First-principles data

Task: estimate the HSE06 result for Cu2HgGeS2Te2 (space group Fmm2) (biaxial ε∥ = -0.8%, (010) plane).
Answer: volume 24.2 Å³/atom

Task: estimate the LDA result for Sr4N2BrI (space group R-3m).
Answer: formation energy -1.54 eV/atom